First-principles data

We ran rSCAN on neutral P on the Ga site (P<sub>Ga</sub>) (site 2 of 4) in Ga<sub>4</sub>Al<sub>4</sub>P<sub>5</sub>As<sub>3</sub> [Pmm2] (32-atom host supercell, chemical potentials taken from the elemental phases) (remark: doubtful: it includes the strain energy of another functional's geometry) and found that its formation energy is 2.85 eV.
We ran MACE-MPA-0 (machine-learned potential) on the neutral Pa vacancy (V<sub>Pa</sub>) in Pa<sub>3</sub>P<sub>4</sub> [I-43d] (28-site supercell, μ_Pa at the Pa-rich limit) and found that its formation energy is 4.12 eV.
When a neutral Nb-on-As antisite in TiNbCAs [P-3m1] (32-atom cell, from the pure elements) is calculated with r²SCAN+rVV10, the formation energy is 4.19 eV.
When the neutral Ge vacancy (V<sub>Ge</sub>) in Ti<sub>6</sub>FeGe<sub>2</sub> [P-62m] (27-atom host supercell, chemical potentials taken from the elemental phases) is calculated with MACE-MPA-0 (machine-learned potential) (remark: doubtful: it relaxed to a cell whose proportions differ from the given one's by over 8%), the formation energy is 3.48 eV.
We ran SCAN on neutral Au on the Pd site (Au<sub>Pd</sub>) (site 2 of 3) in Pd<sub>5</sub>AuAl<sub>6</sub> [P2/m] (24-atom host supercell, chemical potentials taken from the elemental phases) (remark: doubtful: it includes the strain energy of another functional's geometry) and found that its formation energy is 0.88 eV.
We ran GGA-PBEsol on the neutral In vacancy (V<sub>In</sub>) (site 3 of 6) in In<sub>6</sub>N<sub>5</sub>As [P3m1] (36-atom host supercell, chemical potentials taken from the elemental phases) and found that its formation energy is 4.95 eV.
We ran r²SCAN on neutral H at an interstitial site (H<sub>i</sub>) in Zr<sub>7</sub>Te [Fm-3m] (32-site supercell, μ_Zr at the Zr-rich limit) and found that its formation energy is -0.53 eV.
We ran TM on a neutral Li vacancy in RbLiCdS2 [C2/m] (30-atom cell, from the pure elements) (remark: doubtful: it includes the strain energy of another functional's geometry) and found that its formation energy is 3.37 eV.
We ran GGA-PBEsol on neutral Os on the Hf site (Os<sub>Hf</sub>) in HfOsP [P31m] (27-atom host supercell, chemical potentials taken from the elemental phases) and found that its formation energy is 3.20 eV.
When the neutral As vacancy (V<sub>As</sub>) (site 5 of 5) in In<sub>2</sub>Ga<sub>5</sub>P<sub>2</sub>As<sub>5</sub> [Imm2] (28-atom host supercell, chemical potentials taken from the elemental phases) is calculated with r²SCAN, the formation energy is 3.21 eV.
When a neutral Sn vacancy in Zr4SnPN2 [P-6m2] (32-atom cell, from the pure elements) is calculated with r²SCAN+D3(BJ), the formation energy is 2.38 eV.
When the neutral Sr vacancy (V<sub>Sr</sub>) (site 2 of 2) in SrAs [P-6m2] (32-site supercell, μ_As at the As-rich limit) is calculated with PET-MAD-S 1.6 (machine-learned potential), the formation energy is 1.73 eV.
When the neutral Cu vacancy (V<sub>Cu</sub>) in RuNiCuAl<sub>3</sub> [P3m1] (36-atom host supercell, chemical potentials taken from the elemental phases) is calculated with r²SCAN, the formation energy is 0.39 eV.
We ran SOGGA on the neutral Y self-interstitial (Y<sub>i</sub>) in Y<sub>8</sub>CGe<sub>3</sub>Te<sub>4</sub> [R-3m] (32-atom host supercell, chemical potentials taken from the elemental phases) (remark: doubtful: it includes the strain energy of another functional's geometry) and found that its formation energy is 1.34 eV.
When the neutral Sc vacancy (V<sub>Sc</sub>) (6-fold site) in MgSc<sub>4</sub>C<sub>2</sub>S [P-6m2] (32-atom host supercell, chemical potentials taken from the elemental phases) is calculated with GGA-PBEsol, the formation energy is 5.38 eV.
We ran HSE on neutral B at an interstitial site (B<sub>i</sub>) in MgHfPt<sub>14</sub> [P4/mmm] (32-atom host supercell, chemical potentials taken from the elemental phases) (remark: doubtful: it includes the strain energy of another functional's geometry) and found that its formation energy is -0.83 eV.
When neutral Zn on the Bi site (Zn<sub>Bi</sub>) in Sc<sub>6</sub>ZnBi<sub>2</sub> [P-62m] (27-atom host supercell, chemical potentials taken from the elemental phases) is calculated with r²SCAN+SOC, the formation energy is 1.64 eV.
When the neutral Pd vacancy (V<sub>Pd</sub>) (next to 6 Nb and 6 Pd) in Nb<sub>4</sub>Pd<sub>5</sub> [I4/mmm] (27-site supercell, μ_Nb at the Nb-rich limit) is calculated with GGA-PBEsol, the formation energy is 1.68 eV.
We ran LAK on the neutral Al vacancy (V<sub>Al</sub>) (site 3 of 3) in GaAlAs<sub>2</sub> [P3m1] (36-atom host supercell, chemical potentials taken from the elemental phases) (remark: doubtful: it includes the strain energy of another functional's geometry) and found that its formation energy is 4.38 eV.
When a neutral As vacancy (8-fold site) in Ba2Cd2As3 [C2/m] (42-atom cell, from the pure elements) is calculated with r²SCAN+D4, the formation energy is 1.97 eV.
We ran GGA-PBEsol on the neutral Ga vacancy (V<sub>Ga</sub>) (12-fold site) in IrGa<sub>2</sub> [P-62m] (27-site supercell, μ_Ga at the Ga-rich limit) and found that its formation energy is 1.35 eV.
We ran PET-OMat-S (machine-learned potential) on a neutral Si vacancy in BaAu3Si [R3] (35-atom cell, from the pure elements) and found that its formation energy is 1.35 eV.
When neutral Sn on the Hf site (Sn<sub>Hf</sub>) (6-fold site) in Hf<sub>3</sub>SnN<sub>2</sub> [P6<sub>3</sub>/mmc] (36-atom host supercell, chemical potentials taken from the elemental phases) is calculated with HSE (remark: doubtful: it includes the strain energy of another functional's geometry), the formation energy is 7.13 eV.
We ran SevenNet-0 (machine-learned potential) on neutral Au on the Ag site (Au<sub>Ag</sub>) in La<sub>3</sub>Au<sub>2</sub>Ag<sub>3</sub> [P-62m] (24-atom host supercell, chemical potentials taken from the elemental phases) and found that its formation energy is -0.83 eV.